Computed values

formula & symmetry & system & theory & remark & result \\
\hline
Sr$_5$Ga$_2$As$_6$ & Pbam & - & the study of doping limits (r²SCAN, against HSE06's band edges) & - & n-type doping limit below the CBM -0.33 eV \\
CuIn$_3$P$_2$S$_2$ & P-4m2 & - & r²SCAN+rVV10 & - & calculated energy gap 0.3 eV \\
TbPdTl & P-62m & H$_\text{i}$ & BEEF-vdW & 4f moments left out & binding energy of an extra hydrogen atom to the host lattice 0.11 eV; effective volume of one added hydrogen atom 4.0 Å3; change in total magnetic moment of the cell on adding one H atom 0.00 Bohr magnetons \\
Ni4TiGeO8 & F-43m & - & r2SCAN meta-GGA & - & mass density 5.67 g/cm³; signed distance to the hull of all other phases (positive above) 0 meV atom⁻¹; atomization energy per atom 5.37 eV per atom \\
ZnMnF$_6$ & R-3 & - & r²SCAN+U & - & calculated energy gap 3.2 eV \\
Sc$_6$Mg$_2$O & P-3m1 & - & r2SCAN meta-GGA & the magnetic order is undecided & net spin moment 0.3 μ_B/atom \\
AgAuO$_2$ & P2$_1$/c & neutral V$_\text{O}$ & r2SCAN meta-GGA & - & M$_{tot}$(with vacancy) − M$_{tot}$(pristine) 0.00 Bohr magnetons \\
ZrTiS$_4$ & P-3m1 & - & HSE06+D3 & - & net spin moment 0.0 μ_B/atom \\
KMgP & P4/nmm & - & r2SCAN meta-GGA & - & mass density 2.09 g/cm³; signed distance to the hull of all other phases (positive above) -167 meV atom⁻¹; atomization energy per atom 2.79 eV per atom \\
ZrP$_2$O$_7$ & Pnnm & - & r2SCAN meta-GGA & - & hole polaron level depth (ε$_{pol}$ − E$_{VBM}$) 2.39 eV; self-trapping energy of the hole polaron 0.891 eV \\
Tm$_3$Pt$_5$ & Cmcm & - & r2SCAN meta-GGA & - & formation energy -1.3 eV per atom \\
Y$_8$MgSc$_{18}$N$_{27}$ & P-3m1 & - & r²SCANh & - & calculated energy gap 0.0 eV \\